DFT results

r2SCAN+D4 gives SeIBr (space group Pna21) a theoretical density of 4.29 g/cm^3 and an energy relative to competing phases of 58 meV atom⁻¹.